Relaxed structures from a DFT study of an In dangling bond (backed by two P and one O) near the interface of Al2O3 on In-terminated InP(001)

They can include metastable forms and reference structures, such as a clean host or a free molecule. Learned potentials proposed many of the starting structures, and made any amorphous part.

A reaction's end (Al58H2In56O98P48), relaxed in r2SCAN:
262
Lattice="11.8136 0 0 0 11.8136 0 0.3338 0.4991 31.6408" pbc="T T T"
In 6.456 5.723 0.002
In 0.52 0.127 0.081
In 8.987 3.05 0.143
O 7.892 10.842 0.117
In 2.769 3.313 0.229
In 11.499 6.303 0.172
In 6.066 0.042 0.426
In 8.933 9.233 0.926
In 2.947 9.081 1.006
P 4.516 4.774 1.542
P 7.406 1.787 1.695
P 10.281 4.652 1.692
P 1.544 1.726 1.822
P 1.352 7.416 1.845
P 7.309 7.498 1.763
P 10.648 10.795 1.862
P 4.547 10.652 2.038
In 5.893 3.295 3.137
In 8.963 0.326 3.2
In 11.821 3.213 3.185
In 3.06 6.084 3.221
In 8.843 6.106 3.249
In 0.049 9.126 3.316
In 2.973 0.347 3.389
In 5.976 9.007 3.369
P 4.536 1.806 4.738
P 10.36 1.798 4.745
P 1.536 4.641 4.687
P 7.371 4.663 4.734
P 10.353 7.603 4.706
P 7.498 10.595 4.68
P 4.413 7.606 4.777
P 1.546 10.583 4.792
In 5.997 0.256 6.169
In 11.837 0.278 6.193
In 3 3.213 6.219
In 8.876 3.232 6.225
In 0.065 6.152 6.163
In 5.937 6.153 6.229
In 8.923 9.114 6.199
In 3.001 9.126 6.272
P 1.516 1.737 7.679
P 7.427 1.734 7.694
P 4.459 4.69 7.702
P 10.381 4.71 7.667
P 1.5 7.636 7.686
P 7.42 7.66 7.672
P 4.502 10.625 7.679
P 10.378 10.602 7.676
In 11.851 3.226 9.147
In 8.908 6.19 9.146
In 3.002 0.272 9.16
In 8.912 0.264 9.164
In 5.949 3.221 9.167
In 2.985 6.173 9.161
In 5.954 9.138 9.163
In 11.844 9.127 9.157
P 4.464 1.76 10.638
P 10.385 1.751 10.632
P 1.491 4.722 10.629
P 7.424 4.724 10.626
P 4.476 7.64 10.623
P 10.385 7.644 10.641
P 1.493 10.621 10.625
P 7.428 10.612 10.636
In 5.981 0.315 12.107
In 11.851 0.287 12.143
In 2.98 3.259 12.088
In 8.917 3.255 12.091
In 5.951 6.188 12.137
In 2.954 9.099 12.053
In 8.9 9.121 12.095
In 11.841 6.17 12.151
P 4.445 10.592 13.456
P 1.488 1.841 13.582
P 7.439 1.827 13.573
P 4.45 4.706 13.596
P 10.386 4.677 13.635
P 7.471 7.639 13.609
P 1.507 7.668 13.614
P 10.319 10.621 13.579
In 3.036 0.32 14.889
In 5.959 9.206 14.942
In 11.783 9.138 15.04
In 8.917 0.375 15.074
In 5.958 3.272 15.103
In 2.96 6.149 15.082
In 8.87 6.081 15.132
In 11.805 3.208 15.202
P 1.423 10.791 16.344
P 4.608 1.559 16.445
P 4.603 7.615 16.432
P 7.218 10.849 16.427
P 10.401 7.592 16.601
P 10.344 1.724 16.686
P 7.478 4.596 16.687
P 1.486 4.76 16.662
In 2.999 9.192 17.41
In 8.73 9.205 17.492
In 2.987 2.97 17.684
In 6.325 6.442 17.934
In 0.235 0.446 18.112
In 0.236 6.427 18.284
O 1.505 8.021 18.32
In 6.065 0.455 18.436
In 9.076 3.25 18.536
O 7.289 8.119 18.587
O 1.495 1.955 18.816
O 7.793 1.417 19.17
O 4.419 3.279 19.165
O 2.692 10.171 19.3
O 8.592 10.24 19.353
H 11.405 4.181 19.597
O 3.298 5.903 19.657
Al 1.332 9.057 19.713
O 4.326 0.666 19.762
O 5.611 10.204 19.846
O 0.507 4.394 19.92
Al 7.112 9.279 19.924
Al 4.57 4.794 19.988
O 6.018 5.826 19.951
O 11.42 9.295 19.977
O 11.513 11.746 20.084
Al 1.112 2.689 20.339
Al 10.069 10.616 20.307
Al 3.992 10.83 20.325
O 11.623 6.834 20.519
Al 4.371 2.201 20.747
Al 7.921 1.375 20.957
O 6.214 2.15 21.15
O 11.348 2.388 21.057
Al 3.02 6.761 21.107
O 2.197 8.283 21.068
O 2.576 2.89 21.247
O 9.488 0.392 21.352
Al 0.361 5.455 21.395
O 7.122 8.197 21.383
Al 6.142 6.691 21.528
Al 10.932 8.281 21.454
O 4.71 3.99 21.588
O 9.541 9.477 21.569
O 8.489 3.017 21.735
Al 11.318 0.707 21.802
O 3.14 10.603 21.979
Al 6.65 3.645 22.142
O 2.02 5.58 22.065
O 4.465 6.861 22.121
Al 10.201 3.197 22.197
O 7.259 11.927 22.159
O 4.229 1.129 22.35
O 10.865 4.838 22.404
O 1.199 0.879 22.53
Al 3.028 4.042 22.593
O 6.858 5.414 22.552
O 9.84 7.33 22.609
Al 2.115 9.207 22.605
Al 8.443 8.522 22.662
O 0.294 8.989 22.662
Al 5.903 1.038 22.825
Al 8.896 11.495 23.027
Al 2.809 12.08 22.998
O 10.807 11.416 23.218
O 10.93 2.277 23.507
O 6.432 2.651 23.595
Al 10.182 5.983 23.661
O 1.571 3.684 23.763
O 2.831 8.057 23.773
O 8.518 9.94 23.843
O 4.099 4.717 23.875
Al 0.983 1.994 23.973
Al 3.784 6.535 23.981
O 7.589 7.668 24.015
Al 11.719 10.155 23.97
O 8.767 1.085 24.176
O 1.734 10.288 24.215
Al 7.15 5.994 24.252
O 8.865 5.148 24.445
O 2.731 1.173 24.548
O 6.089 0.402 24.594
O 11.666 6.311 24.596
Al 7.26 1.71 24.818
O 5.288 6.839 24.837
Al 1.131 5.059 24.878
Al 10.231 1.612 25.137
Al 2.355 8.935 25.241
Al 8.142 8.923 25.281
O 12.022 1.385 25.435
Al 4.984 4.477 25.385
O 6.715 4.732 25.424
O 2.562 5.924 25.382
O 10.951 9.522 25.415
O 6.332 9.541 25.57
O 9.409 7.548 25.755
Al 8.45 4.105 25.912
Al 11.322 7.723 25.88
O 10.15 3.295 26.007
Al 5.376 8.147 26.046
Al 3.645 1.337 26.066
O 4.564 2.903 26.131
Al 6.044 11.209 26.063
O 7.762 2.475 26.263
O 3.692 8.717 26.35
O 1.204 8.28 26.379
O 9.687 0.438 26.51
O 1.005 4.238 26.458
O 4.525 11.761 26.748
O 8.554 9.694 26.889
Al 10.232 10.489 26.891
Al 0.72 0.935 27.017
O 4.464 5.279 26.993
Al 2.586 5.051 27.149
O 11.062 6.498 27.207
Al 9.296 6.617 27.247
O 6.532 7.427 27.234
O 12.035 11.132 27.243
O 2.36 1.4 27.32
Al 11.377 3.558 27.259
O 8.6 5.028 27.447
O 6.901 12.057 27.41
Al 8.382 1.267 27.612
Al 2.564 8.052 27.744
Al 4.784 3.602 27.897
O 11.511 1.961 28.059
O 1.895 6.391 28.11
Al 7.625 8.841 28.249
Al 5.526 6.296 28.254
O 3.046 3.759 28.375
O 10.776 9.403 28.424
O 4.126 7.509 28.528
Al 5.357 12.115 28.538
O 4.864 2.03 28.624
O 6.121 4.598 28.645
Al 12.057 6.106 28.573
O 6.043 9.665 28.597
O 8.812 7.457 28.662
O 8.522 2.659 28.777
O 11.649 4.402 28.833
Al 0.383 10.331 28.782
Al 3.046 1.885 28.949
Al 7.85 4.24 28.919
O 1.975 9.486 28.856
O 9.195 12.11 29.052
O 3.66 11.91 29.342
Al 10.651 1.194 29.438
Al 5.143 8.53 29.557
Al 9.978 8.385 29.684
O 11.442 7.094 29.813
O 8.436 9.526 29.76
O 6.105 7.077 29.912
O 11.785 11.681 29.905
Al 2.996 10.468 29.975
Al 8.029 11.194 30.008
O 6.424 11.993 30.02
O 1.725 2.128 30.153
Al 0.56 3.475 30.189
O 8.109 4.836 30.614
O 10.903 2.464 30.737
O 4.151 9.34 30.712
H 4.283 2.987 30.875
O 1.279 4.732 31.193
O 10.362 8.451 31.431
O 2.098 10.812 31.437

A reaction's end (Al58H2In56O98P48), relaxed in HSE06:
262
Lattice="11.8136 0 0 0 11.8136 0 0.3338 0.4991 31.6408" pbc="T T T"
In 6.428 5.712 0.011
In 0.515 0.132 0.072
O 7.871 10.818 0.104
In 8.979 3.062 0.15
In 2.743 3.32 0.237
In 11.483 6.314 0.173
In 6.072 0.026 0.434
In 8.917 9.223 0.908
In 2.933 9.09 0.983
P 4.515 4.746 1.568
P 7.416 1.77 1.704
P 10.286 4.65 1.7
P 1.539 1.712 1.825
P 1.355 7.419 1.845
P 7.313 7.479 1.777
P 10.637 10.772 1.862
P 4.546 10.633 2.041
In 5.9 3.267 3.149
In 8.967 0.304 3.208
In 11.82 3.198 3.188
In 3.058 6.076 3.221
In 8.846 6.09 3.26
In 0.043 9.112 3.32
In 2.974 0.329 3.386
In 5.974 8.988 3.369
P 4.536 1.779 4.746
P 1.539 4.626 4.689
P 7.379 4.639 4.743
P 10.359 7.583 4.719
P 7.497 10.572 4.687
P 10.367 1.776 4.75
P 4.419 7.585 4.784
P 1.548 10.563 4.795
In 5.997 0.229 6.174
In 11.842 0.254 6.196
In 3.002 3.193 6.216
In 8.882 3.205 6.23
In 0.07 6.128 6.17
In 5.941 6.127 6.23
In 8.923 9.091 6.202
In 3.002 9.101 6.271
P 1.524 1.711 7.682
P 7.434 1.701 7.7
P 4.466 4.661 7.705
P 10.393 4.677 7.675
P 1.511 7.606 7.695
P 7.428 7.628 7.678
P 4.508 10.591 7.686
P 10.385 10.574 7.68
In 8.92 6.159 9.146
In 3.005 0.239 9.156
In 8.917 0.229 9.168
In 5.954 3.188 9.165
In 11.858 3.19 9.155
In 2.996 6.14 9.167
In 5.96 9.1 9.167
In 11.85 9.095 9.158
P 4.472 1.721 10.637
P 10.398 1.705 10.642
P 1.503 4.684 10.637
P 7.443 4.683 10.621
P 4.491 7.601 10.636
P 10.391 7.615 10.648
P 1.507 10.581 10.626
P 7.44 10.567 10.644
In 11.858 0.228 12.147
In 5.98 0.265 12.098
In 2.984 3.208 12.088
In 8.93 3.215 12.087
In 5.985 6.146 12.132
In 11.858 6.144 12.148
In 2.966 9.064 12.059
In 8.906 9.079 12.115
P 4.461 10.547 13.469
P 1.5 1.777 13.585
P 7.456 1.767 13.56
P 10.393 4.649 13.624
P 4.48 4.655 13.572
P 1.515 7.641 13.62
P 7.489 7.587 13.635
P 10.348 10.554 13.607
In 3.031 0.247 14.908
In 3.001 6.117 15.038
In 5.982 9.17 14.958
In 8.907 0.29 15.053
In 5.938 3.179 15.064
In 11.766 9.039 15.111
In 11.837 3.197 15.162
In 8.951 6.081 15.163
P 4.633 1.476 16.446
P 4.603 7.586 16.429
P 1.409 10.743 16.371
P 7.276 10.762 16.458
P 10.392 1.653 16.634
P 7.423 4.58 16.626
P 1.564 4.696 16.583
P 10.491 7.455 16.724
In 2.956 9.107 17.44
In 8.803 9.107 17.53
In 3.033 2.928 17.656
In 6.308 6.429 17.959
In 0.302 0.444 18.163
In 8.816 2.971 18.152
O 1.48 7.945 18.358
In 6.032 0.337 18.453
In 0.482 6.154 18.458
O 7.281 8.102 18.588
O 1.486 2.029 18.773
O 7.749 1.394 19.142
O 4.407 3.304 19.158
H 9.579 4.033 19.279
O 2.682 10.12 19.301
O 8.614 10.215 19.346
O 3.329 5.966 19.677
Al 1.305 8.988 19.747
O 4.306 0.664 19.753
O 5.626 10.244 19.805
O 0.657 4.582 19.904
Al 7.124 9.281 19.913
Al 4.553 4.805 20.005
O 6.024 5.813 19.954
O 11.418 9.339 20.007
O 11.498 11.785 20.075
Al 1.088 2.906 20.238
Al 10.079 10.639 20.322
Al 3.964 10.829 20.321
O 11.693 6.928 20.616
Al 4.348 2.215 20.745
Al 7.926 1.406 20.956
O 11.377 2.453 21.008
O 6.216 2.167 21.123
O 2.236 8.308 21.099
O 2.559 2.914 21.227
Al 3.036 6.781 21.152
O 9.491 0.432 21.33
Al 0.39 5.478 21.392
O 7.12 8.212 21.375
Al 6.156 6.695 21.53
Al 10.938 8.321 21.496
O 4.71 3.995 21.589
O 9.533 9.518 21.593
O 8.497 3.043 21.694
Al 11.337 0.78 21.789
O 3.148 10.631 21.98
Al 10.22 3.237 22.136
Al 6.656 3.655 22.124
O 2.055 5.623 22.134
O 4.495 6.881 22.134
O 7.268 11.948 22.14
O 4.24 1.149 22.34
O 10.873 4.871 22.401
O 1.202 0.886 22.545
O 6.875 5.422 22.545
Al 3.017 4.056 22.592
O 9.827 7.369 22.629
Al 2.126 9.238 22.622
Al 8.434 8.548 22.671
O 0.308 9.032 22.68
Al 5.914 1.055 22.812
Al 8.914 11.506 23.006
Al 2.816 12.115 22.992
O 10.811 11.441 23.191
O 10.928 2.285 23.452
O 6.456 2.656 23.569
Al 10.192 6.007 23.652
O 1.565 3.702 23.766
O 2.85 8.083 23.779
O 8.503 9.964 23.845
O 4.099 4.729 23.872
Al 0.982 2.018 23.953
Al 3.777 6.542 23.975
O 7.566 7.692 24.018
Al 11.733 10.203 23.971
O 8.778 1.093 24.159
Al 7.17 6.004 24.244
O 1.75 10.31 24.226
O 8.872 5.184 24.45
O 2.743 1.205 24.542
O 6.101 0.419 24.586
O 11.665 6.339 24.599
Al 7.277 1.722 24.796
Al 1.132 5.085 24.866
O 5.272 6.832 24.86
Al 10.229 1.639 25.113
Al 2.361 8.951 25.242
Al 8.135 8.949 25.283
O 12.015 1.419 25.416
Al 4.981 4.542 25.39
O 6.721 4.75 25.414
O 2.566 5.937 25.383
O 10.959 9.557 25.411
O 6.324 9.563 25.589
O 9.405 7.583 25.754
Al 8.453 4.127 25.906
Al 11.321 7.754 25.873
O 10.155 3.32 25.987
Al 3.646 1.385 26.062
O 4.558 2.955 26.133
Al 5.373 8.158 26.051
Al 6.044 11.24 26.064
O 7.775 2.49 26.238
O 1.206 8.303 26.375
O 3.692 8.739 26.355
O 9.689 0.466 26.502
O 0.996 4.276 26.452
O 4.535 11.815 26.746
O 8.558 9.721 26.886
Al 10.234 10.517 26.882
Al 0.712 0.973 27
O 4.458 5.316 27.009
Al 2.578 5.08 27.141
Al 11.373 3.59 27.247
O 11.058 6.536 27.206
Al 9.294 6.644 27.239
O 6.527 7.452 27.248
O 12.027 11.173 27.241
O 2.353 1.429 27.308
O 8.603 5.053 27.443
O 6.9 12.085 27.415
Al 8.386 1.294 27.598
Al 2.565 8.08 27.741
Al 4.771 3.64 27.892
O 11.507 1.995 28.05
O 1.895 6.421 28.107
Al 7.637 8.863 28.247
Al 5.519 6.323 28.264
O 3.033 3.787 28.365
O 10.788 9.428 28.419
O 4.125 7.543 28.533
Al 5.357 12.171 28.536
O 4.851 2.074 28.63
O 6.119 4.625 28.641
Al 12.057 6.133 28.563
O 6.072 9.679 28.631
O 8.816 7.478 28.659
O 8.519 2.686 28.753
O 11.65 4.429 28.823
O 1.975 9.525 28.846
Al 0.384 10.368 28.772
Al 3.033 1.919 28.937
Al 7.845 4.26 28.913
O 9.187 12.143 29.052
O 3.663 11.943 29.332
Al 10.645 1.223 29.425
Al 5.149 8.548 29.562
Al 9.989 8.405 29.672
O 8.461 9.551 29.747
O 11.456 7.111 29.817
O 6.078 7.08 29.939
O 11.776 11.71 29.904
Al 3.003 10.499 29.959
Al 8.016 11.211 29.987
O 6.42 12.033 30.026
O 1.712 2.145 30.145
Al 0.55 3.492 30.179
O 8.086 4.829 30.627
O 10.883 2.494 30.725
O 4.146 9.365 30.704
H 4.252 3.041 30.857
O 1.265 4.729 31.206
O 10.349 8.444 31.426
O 2.105 10.837 31.424

A reaction's end (Al58H2In56O98P48), relaxed in HSE06:
262
Lattice="11.8136 0 0 0 11.8136 0 0.3338 0.4991 31.6408" pbc="T T T"
In 6.435 5.728 0.02
In 0.513 0.129 0.095
O 7.879 10.822 0.112
In 8.978 3.074 0.164
In 2.752 3.327 0.25
In 11.481 6.327 0.184
In 6.076 0.029 0.444
In 8.925 9.231 0.93
In 2.936 9.096 0.995
P 4.519 4.757 1.562
P 7.416 1.778 1.705
P 10.288 4.66 1.702
P 1.541 1.72 1.828
P 1.356 7.426 1.847
P 7.315 7.489 1.78
P 10.641 10.781 1.875
P 4.547 10.642 2.044
In 5.899 3.276 3.149
In 8.966 0.317 3.215
In 11.821 3.207 3.191
In 3.058 6.082 3.221
In 8.847 6.098 3.264
In 0.048 9.118 3.329
In 2.975 0.338 3.391
In 5.974 8.997 3.373
P 4.537 1.79 4.741
P 10.368 1.787 4.747
P 1.54 4.633 4.683
P 7.377 4.648 4.736
P 10.358 7.591 4.715
P 7.498 10.58 4.682
P 4.418 7.591 4.777
P 1.551 10.572 4.792
In 5.997 0.237 6.169
In 11.842 0.263 6.193
In 3.001 3.201 6.214
In 8.88 3.216 6.225
In 0.069 6.134 6.166
In 5.941 6.136 6.226
In 8.923 9.099 6.2
In 3.003 9.108 6.267
P 1.523 1.72 7.671
P 7.433 1.712 7.685
P 4.465 4.67 7.694
P 10.389 4.686 7.662
P 1.509 7.614 7.681
P 7.426 7.637 7.666
P 4.507 10.6 7.672
P 10.384 10.584 7.668
In 3.005 0.246 9.146
In 11.853 3.197 9.142
In 8.918 6.167 9.137
In 11.848 9.102 9.145
In 8.917 0.242 9.154
In 5.953 3.195 9.154
In 2.993 6.148 9.154
In 5.958 9.11 9.155
P 4.471 1.729 10.618
P 10.396 1.713 10.625
P 1.497 4.694 10.612
P 7.441 4.688 10.604
P 4.487 7.61 10.613
P 10.388 7.626 10.627
P 1.504 10.589 10.606
P 7.435 10.585 10.619
In 2.961 9.07 12.037
In 11.854 0.233 12.132
In 5.981 0.279 12.086
In 2.977 3.217 12.061
In 8.926 3.22 12.075
In 11.85 6.15 12.127
In 5.978 6.152 12.111
In 8.903 9.102 12.087
P 4.455 10.554 13.441
P 7.455 1.774 13.548
P 4.468 4.661 13.54
P 1.5 1.784 13.556
P 10.391 4.657 13.599
P 1.509 7.647 13.592
P 7.482 7.609 13.586
P 10.339 10.568 13.587
In 3.023 0.249 14.88
In 5.971 9.168 14.923
In 5.955 3.218 15.044
In 3 6.127 15.005
In 8.925 0.325 15.06
In 11.812 3.176 15.136
In 8.922 6.092 15.115
In 11.762 9.052 15.077
P 1.397 10.753 16.348
P 4.645 1.474 16.405
P 4.583 7.6 16.407
P 7.28 10.746 16.418
P 1.563 4.688 16.541
P 10.342 1.731 16.643
P 7.446 4.603 16.582
P 10.491 7.452 16.677
In 2.935 9.117 17.414
In 8.796 9.087 17.492
In 3.021 2.902 17.589
In 6.316 6.417 17.889
In 0.236 0.482 18.087
O 1.465 7.943 18.345
In 6.037 0.306 18.391
In 8.936 3.195 18.422
In 0.477 6.144 18.4
O 7.288 8.07 18.566
O 1.49 2.011 18.739
O 7.672 1.303 19.174
O 4.354 3.287 19.151
O 2.681 10.107 19.299
O 8.611 10.173 19.328
O 3.256 5.971 19.655
Al 1.3 8.985 19.732
O 4.332 0.635 19.77
O 5.612 10.183 19.802
O 0.631 4.564 19.89
Al 4.496 4.824 19.922
O 5.962 5.83 19.923
Al 7.119 9.248 19.879
O 11.422 9.338 20.021
O 11.476 11.773 20.026
Al 1.108 2.894 20.195
Al 10.062 10.614 20.294
Al 3.976 10.793 20.308
O 11.682 6.931 20.607
Al 4.31 2.188 20.704
H 8.69 3.585 20.803
Al 7.88 1.346 20.925
O 11.464 2.4 21.052
Al 3.013 6.781 21.14
O 2.22 8.308 21.101
O 6.224 2.301 21.197
O 2.534 2.865 21.232
O 9.481 0.4 21.331
Al 0.394 5.49 21.359
O 7.123 8.193 21.362
O 4.565 4.06 21.549
Al 6.126 6.707 21.491
Al 10.941 8.319 21.497
O 8.728 3.017 21.607
O 9.531 9.505 21.588
Al 11.377 0.695 21.733
O 3.174 10.618 21.99
O 2.041 5.615 22.134
O 4.473 6.884 22.123
Al 10.425 3.215 22.209
O 7.246 11.973 22.154
O 4.245 1.173 22.347
Al 6.173 3.762 22.295
O 10.92 4.881 22.42
O 1.208 0.832 22.573
Al 2.947 4.041 22.59
O 6.789 5.422 22.556
O 9.826 7.36 22.634
Al 2.128 9.232 22.625
Al 8.432 8.544 22.661
O 0.307 9.026 22.694
Al 5.907 1.061 22.847
Al 8.928 11.512 23.005
Al 2.835 12.099 22.995
O 10.818 11.437 23.188
O 10.981 2.299 23.548
O 6.421 2.668 23.63
Al 10.198 6.013 23.669
O 1.568 3.674 23.785
O 4.149 4.688 23.837
O 2.847 8.065 23.782
O 8.498 9.97 23.837
Al 3.78 6.527 23.947
Al 1.007 1.967 23.991
O 7.562 7.694 24.014
Al 11.74 10.201 23.981
O 8.791 1.128 24.143
O 1.759 10.298 24.235
Al 7.162 6.011 24.252
O 8.865 5.178 24.438
O 6.12 0.412 24.599
O 2.758 1.192 24.551
O 11.671 6.329 24.62
Al 7.288 1.717 24.821
Al 1.13 5.066 24.878
O 5.263 6.81 24.861
Al 10.243 1.638 25.15
Al 2.365 8.936 25.245
Al 8.136 8.95 25.277
Al 4.963 4.578 25.421
O 6.714 4.755 25.421
O 2.596 5.883 25.357
O 10.961 9.558 25.421
O 12.03 1.382 25.455
O 6.32 9.554 25.584
O 9.406 7.575 25.749
Al 8.453 4.131 25.914
Al 11.324 7.752 25.884
O 10.157 3.323 26.012
Al 3.649 1.392 26.082
O 4.541 2.977 26.148
Al 5.37 8.148 26.052
Al 6.047 11.229 26.079
O 7.779 2.495 26.253
O 1.21 8.29 26.378
O 3.693 8.724 26.359
O 9.677 0.462 26.505
O 0.997 4.269 26.468
O 4.538 11.816 26.75
O 8.554 9.717 26.881
Al 10.233 10.513 26.895
Al 0.72 0.96 27.041
O 4.452 5.331 27.038
Al 2.577 5.066 27.161
O 11.054 6.538 27.218
Al 9.291 6.647 27.244
O 6.519 7.447 27.249
O 2.359 1.429 27.328
Al 11.375 3.585 27.27
O 12.021 11.164 27.269
O 8.598 5.057 27.447
O 6.903 12.086 27.419
Al 8.385 1.297 27.618
Al 2.565 8.079 27.755
Al 4.773 3.642 27.913
O 11.502 1.989 28.068
O 1.891 6.418 28.105
Al 7.627 8.867 28.246
Al 5.517 6.331 28.286
O 3.036 3.785 28.386
O 10.778 9.423 28.427
Al 5.36 12.165 28.548
O 4.857 2.07 28.633
Al 12.054 6.134 28.576
O 4.118 7.547 28.553
O 6.057 9.685 28.612
O 6.118 4.631 28.656
O 8.806 7.481 28.66
O 8.512 2.691 28.766
O 11.653 4.429 28.838
Al 0.374 10.358 28.799
Al 7.845 4.268 28.925
O 1.97 9.521 28.857
Al 3.04 1.918 28.961
O 9.189 12.147 29.061
O 3.666 11.941 29.342
Al 10.647 1.222 29.45
Al 5.148 8.56 29.568
Al 9.975 8.405 29.681
O 8.446 9.554 29.742
O 11.45 7.114 29.825
O 6.087 7.098 29.941
O 11.768 11.703 29.926
Al 3 10.5 29.97
Al 8.021 11.214 30.001
O 6.424 12.029 30.032
O 1.704 2.136 30.149
Al 0.553 3.49 30.198
O 8.091 4.843 30.632
O 10.882 2.498 30.739
O 4.151 9.376 30.713
H 4.238 3.023 30.857
O 1.275 4.731 31.211
O 10.343 8.456 31.428
O 2.1 10.835 31.431
